Calculated properties

According to RPBE, a Sc3Rh2Hg3(11-21) slab in P-62m, no. 189 has an adsorption energy of O by RPBE of -1.61 eV. According to RPBE, the (10-10) surface of Zr2Co12P7 in P-6 (slab: large) has an adsorption energy of O by RPBE of -1.464 eV. According to RPBE, the (130) surface of ZrIrZn in Cmcm has an adsorption energy of O by RPBE of -1.32 eV, an adsorption energy of C by RPBE of 2.47 eV and an adsorption energy of C less that of O by RPBE of 3.787 eV. At the RPBE level, a V2CP MAX phase(10-10) slab shows an adsorption energy of O by RPBE of -0.04 eV. According to RPBE, a HfNbB2(001) slab in Amm2, no. 38 has an adsorption energy of O by RPBE of -1.923 eV. According to RPBE, a Nb2S3(10-1) slab in P21/m, no. 11 has an adsorption energy of O by RPBE of 0.23 eV, an adsorption energy of CO by RPBE of -0.67 eV and an adsorption energy of O less that of CO by RPBE of 0.90 eV. At the RPBE level, a Nd5GaBi3(10-10) slab in P63/mcm, no. 193 shows an adsorption energy of O by RPBE of -2.20 eV, an adsorption energy of CO by RPBE of -0.89 eV and an adsorption energy of O less that of CO by RPBE of -1.31 eV. According to RPBE, a Pd3Te2(130) slab in Cmcm, no. 63 (slab: large) has an adsorption energy of O by RPBE of 2.287 eV. At the RPBE level, a SrZn11(210) slab in I41/amd, no. 141 (remark: relaxed again to a volume 9% larger than its try's) shows an adsorption energy of O by RPBE of -0.33 eV, an adsorption energy of CO by RPBE of -0.28 eV and an adsorption energy of O less that of CO by RPBE of -0.05 eV. According to RPBE, a MnSn2(110) slab in I4/mcm, no. 140 has an adsorption energy of O by RPBE of -0.347 eV. According to RPBE, a Nb4AlSnC2(10-10) slab in P-6m2, no. 187 (slab: large) has an adsorption energy of O by RPBE of -1.874 eV. According to RPBE, a FeCo4Ni4(301) slab in I4/mmm, no. 139 (slab: large) has an adsorption energy of O by RPBE of -0.112 eV. At the RPBE level, Ta3W4 in I4/mmm, no. 139 (slab: large) shows an adsorption energy of O by RPBE of -1.95 eV. At the RPBE level, a Ca2MgPd2(001) slab in Immm, no. 71 shows an adsorption energy of O by RPBE of -0.92 eV, an adsorption energy of CO by RPBE of -0.62 eV and an adsorption energy of O less that of CO by RPBE of -0.306 eV. According to RPBE, Nb2Ni7 in C2/m, no. 12 has an adsorption energy of O by RPBE of -1.526 eV. At the RPBE level, an ordered Hf0.5Ti0.5N(10-14) slab in R-3m, no. 166 (slab: large) shows an adsorption energy of O by RPBE of -0.85 eV. According to RPBE, a GeAsSe(001) slab in Pnna, no. 52 has an adsorption energy of O by RPBE of 1.70 eV, an adsorption energy of CO by RPBE of -0.02 eV and an adsorption energy of O less that of CO by RPBE of 1.72 eV. At the RPBE level, the (201) surface of Sc4BSe3 in Cmmm shows an adsorption energy of O by RPBE of -1.848 eV. According to RPBE, a PdAs2(101) slab in Pnnm, no. 58 (slab: large) has an adsorption energy of O by RPBE of 1.424 eV, an adsorption energy of OOH by RPBE of 3.73 eV and an adsorption energy of O less that of OOH by RPBE of -2.30 eV. According to RPBE, a HfCuGe2(112) slab in P4/nmm, no. 129 has an adsorption energy of O by RPBE of -0.66 eV, an adsorption energy of CO by RPBE of -1.07 eV and an adsorption energy of O less that of CO by RPBE of 0.41 eV. At the RPBE level, a Fe7Ni2(01-13) slab in P-3m1, no. 164 (slab: large) shows an adsorption energy of O by RPBE of -0.57 eV. According to RPBE, a Zr4CN3(01-18) slab in R-3m, no. 166 (slab: large) has an adsorption energy of O by RPBE of -0.86 eV. According to RPBE, the (114) surface of TaPt12Al3 in P4/mmm has an adsorption energy of O by RPBE of -0.48 eV, an adsorption energy of C by RPBE of 2.05 eV and an adsorption energy of C less that of O by RPBE of 2.521 eV. At the RPBE level, the (111) surface of Pd2Se in Pnma shows an adsorption energy of O by RPBE of 2.09 eV, an adsorption energy of C by RPBE of 3.01 eV and an adsorption energy of C less that of O by RPBE of 0.924 eV. At the RPBE level, a MnFe14Ga(001) slab in Cmmm, no. 65 shows an adsorption energy of O by RPBE of -0.719 eV. According to RPBE, a MnCoGa(11-20) slab in P3m1, no. 156 (slab: large) has an adsorption energy of O by RPBE of -0.541 eV. According to RPBE, an A15 Nb3Si(211) slab has an adsorption energy of O by RPBE of -2.518 eV. At the RPBE level, a normal spinel ZnV2O4(100) slab shows an adsorption energy of O by RPBE of -0.63 eV, an adsorption energy of Cl by RPBE of -1.92 eV and an adsorption energy of O less that of Cl by RPBE of 1.29 eV. According to RPBE, a Fe4Ni5(109) slab in I4/mmm, no. 139 (slab: large) has an adsorption energy of O by RPBE of -0.334 eV. At the RPBE level, a NiPdSi(11-21) slab in P-62m, no. 189 shows an adsorption energy of O by RPBE of -0.04 eV, an adsorption energy of CO by RPBE of -1.40 eV and an adsorption energy of O less that of CO by RPBE of 1.36 eV. According to RPBE, the (10-10) surface of GaTi3N2 in P63/mmc (slab: large) has an adsorption energy of O by RPBE of -1.711 eV. At the RPBE level, a Heusler Co2FeGe(110) slab in Fm-3m, no. 225 shows an adsorption energy of O by RPBE of 0.031 eV.